First-principles data

At the r²SCAN level, C at the N position complexed with Ca at the Al position in aluminum nitride (AlN) (lowest formation energy configuration for each q) (remark: not checked against measurements) shows a lowest eigenvalue of the elastic dipole tensor in charge state -1, with the Fermi level at the VBM (positive for lattice expansion) of 8.3 eV, an intermediate principal value of the elastic dipole tensor (positive = expansive) for charge state -1, Fermi level at the VBM of 28.0 eV and a largest elastic dipole eigenvalue at charge -1, Fermi energy at the valence-band maximum (positive if the lattice expands) of 28.0 eV.
At the DD-r²SCAN level, Zn at a substitutional site complexed with an interstitial F atom in silicon (Si) (lowest formation energy configuration for each q) shows a lowest principal value of the force dipole tensor at defect charge q = 0 (positive when it dilates the crystal) of 1.7 eV, a P2 (q = 0), elastic dipole tensor eigenvalue with P1 ≤ P2 ≤ P3 (positive for expansion) of 9.7 eV and a largest principal value of the elastic dipole tensor in charge state 0 (positive for lattice expansion) of 16.1 eV.
At the r²SCAN level, S at the O position complexed with an interstitial Cu atom in monoclinic hafnia [P2₁/c] (lowest formation energy configuration for each q) (remark: the supercell may bias an open shell's anisotropy; not checked against measurements) shows a lowest eigenvalue of the elastic dipole tensor in charge state +2, with the Fermi level at the VBM (positive for lattice expansion) of 8.2 eV, an intermediate principal value of the elastic dipole tensor (positive = expansive) for charge state +2, Fermi level at the VBM of 13.4 eV and a largest elastic dipole eigenvalue at charge +2, Fermi energy at the valence-band maximum (positive if the lattice expands) of 31.3 eV.
At the HSE level, Ga at a substitutional site complexed with an interstitial F atom in germanium (Ge) (lowest formation energy configuration for each q) shows a lowest principal value of the force dipole tensor at defect charge q = 0 (positive when it dilates the crystal) of 4.8 eV, a P2 (q = 0), elastic dipole tensor eigenvalue with P1 ≤ P2 ≤ P3 (positive for expansion) of 5.1 eV and a largest principal value of the elastic dipole tensor in charge state 0 (positive for lattice expansion) of 14.2 eV.
According to GGA-PBEsol, Cd at the Zn position complexed with a Zn monovacancy in sphalerite (zinc sulphide) (most stable configuration on the diffusion path) (remark: a rival form or path lies close; not checked against measurements) has a lowest eigenvalue of the elastic dipole tensor in charge state -2, with the Fermi level at the VBM (positive for lattice expansion) of -1.7 eV, an intermediate principal value of the elastic dipole tensor (positive = expansive) for charge state -2, Fermi level at the VBM of -1.1 eV and a largest elastic dipole eigenvalue at charge -2, Fermi energy at the valence-band maximum (positive if the lattice expands) of -0.5 eV.
According to HSE, Y on Ca's site next to a vacancy of F in CaF2 [Fm-3m] (in its lowest form at each charge) (remark: the supercell may bias an open shell's anisotropy; not checked against measurements) has a lowest eigenvalue of the elastic dipole tensor in charge state -1, with the Fermi level at the VBM (positive for lattice expansion) of 4.7 eV, an intermediate principal value of the elastic dipole tensor (positive = expansive) for charge state -1, Fermi level at the VBM of 5.1 eV and a largest elastic dipole eigenvalue at charge -1, Fermi energy at the valence-band maximum (positive if the lattice expands) of 5.2 eV.
At the HSEsol level, antisite As on the B sublattice complexed with antisite As on the B sublattice in cubic boron arsenide [F-43m] (lowest formation energy configuration for each q) (remark: not checked against measurements) shows a lowest principal value of the force dipole tensor at defect charge q = 0 (positive when it dilates the crystal) of 21.6 eV, a P2 (q = 0), elastic dipole tensor eigenvalue with P1 ≤ P2 ≤ P3 (positive for expansion) of 31.2 eV and a largest principal value of the elastic dipole tensor in charge state 0 (positive for lattice expansion) of 37.9 eV.
At the r²SCAN level, Ga at the Zr position complexed with an O monovacancy in monoclinic zirconium dioxide (lowest formation energy configuration for each q) (remark: not checked against measurements) shows a lowest eigenvalue of the elastic dipole tensor in charge state -1, with the Fermi level at the VBM (positive for lattice expansion) of -7.8 eV, an intermediate principal value of the elastic dipole tensor (positive = expansive) for charge state -1, Fermi level at the VBM of -1.1 eV and a largest elastic dipole eigenvalue at charge -1, Fermi energy at the valence-band maximum (positive if the lattice expands) of 1.2 eV.
At the r²SCAN level, Ca at the La position complexed with an interstitial H atom in rhombohedral LAO (lowest formation energy configuration for each q) (remark: rough, as the host's stress is far from linear; the pair may not be bound; not checked against measurements) shows a lowest eigenvalue of the elastic dipole tensor in charge state -2, with the Fermi level at the VBM (positive for lattice expansion) of -4.0 eV, an intermediate principal value of the elastic dipole tensor (positive = expansive) for charge state -2, Fermi level at the VBM of 9.6 eV and a largest elastic dipole eigenvalue at charge -2, Fermi energy at the valence-band maximum (positive if the lattice expands) of 11.8 eV.
According to r²SCAN, La at the Hf position complexed with P at the Si position in hafnon (hafnium silicate) (lowest formation energy configuration for each q) (remark: the supercell may bias an open shell's anisotropy; not checked against measurements) has a lowest eigenvalue of the elastic dipole tensor in charge state +1, with the Fermi level at the VBM (positive for lattice expansion) of 20.6 eV, an intermediate principal value of the elastic dipole tensor (positive = expansive) for charge state +1, Fermi level at the VBM of 21.5 eV and a largest elastic dipole eigenvalue at charge +1, Fermi energy at the valence-band maximum (positive if the lattice expands) of 24.2 eV.
According to DD-r²SCAN, C on O's site next to Zn on Ga's site in beta-Ga2O3 [C2/m] (in its lowest form at each charge) (remark: the pair may not be bound; not checked against measurements) has a lowest eigenvalue of the elastic dipole tensor in charge state -1, with the Fermi level at the VBM (positive for lattice expansion) of -2.5 eV, an intermediate principal value of the elastic dipole tensor (positive = expansive) for charge state -1, Fermi level at the VBM of 15.9 eV and a largest elastic dipole eigenvalue at charge -1, Fermi energy at the valence-band maximum (positive if the lattice expands) of 15.9 eV.
At the HSE level, Ge at the Al position complexed with the O self-interstitial in α-aluminum oxide [R-3c] (lowest formation energy configuration for each q) (remark: not checked against measurements) shows a lowest eigenvalue of the elastic dipole tensor in charge state -3, with the Fermi level at the VBM (positive for lattice expansion) of 18.1 eV, an intermediate principal value of the elastic dipole tensor (positive = expansive) for charge state -3, Fermi level at the VBM of 49.7 eV and a largest elastic dipole eigenvalue at charge -3, Fermi energy at the valence-band maximum (positive if the lattice expands) of 54.4 eV.
According to HSE, Al at the Ge position complexed with an O monovacancy in rutile germania (lowest formation energy configuration for each q) (remark: not checked against measurements) has a lowest eigenvalue of the elastic dipole tensor in charge state -1, with the Fermi level at the VBM (positive for lattice expansion) of -6.8 eV, an intermediate principal value of the elastic dipole tensor (positive = expansive) for charge state -1, Fermi level at the VBM of 0.8 eV and a largest elastic dipole eigenvalue at charge -1, Fermi energy at the valence-band maximum (positive if the lattice expands) of 8.2 eV.
According to HSE, C at the O position complexed with C at the O position in ordered Hf₀.₅Zr₀.₅O₂ [Pc] (ordered alloy, lowest-energy configuration for each charge state) (remark: not checked against measurements) has a lowest eigenvalue of the elastic dipole tensor in charge state +2, with the Fermi level at the VBM (positive for lattice expansion) of 4.0 eV, an intermediate principal value of the elastic dipole tensor (positive = expansive) for charge state +2, Fermi level at the VBM of 6.5 eV and a largest elastic dipole eigenvalue at charge +2, Fermi energy at the valence-band maximum (positive if the lattice expands) of 20.4 eV.
According to HSE, Zr on Y's site next to a vacancy of O in cubic Y2O3 [Ia-3] (in its lowest form at each charge) (remark: the spin is unsure; not checked against measurements) has a lowest eigenvalue of the elastic dipole tensor in charge state -1, with the Fermi level at the VBM (positive for lattice expansion) of -2.7 eV, an intermediate principal value of the elastic dipole tensor (positive = expansive) for charge state -1, Fermi level at the VBM of 1.1 eV and a largest elastic dipole eigenvalue at charge -1, Fermi energy at the valence-band maximum (positive if the lattice expands) of 3.1 eV.
At the DD-r²SCAN level, Al at the Si position complexed with B at the Si position in 4H-silicon carbide [P6₃mc] (lowest formation energy configuration for each q) (remark: not checked against measurements) shows a lowest principal value of the force dipole tensor at defect charge q = 0 (positive when it dilates the crystal) of -0.9 eV, a P2 (q = 0), elastic dipole tensor eigenvalue with P1 ≤ P2 ≤ P3 (positive for expansion) of 0.3 eV and a largest principal value of the elastic dipole tensor in charge state 0 (positive for lattice expansion) of 0.4 eV.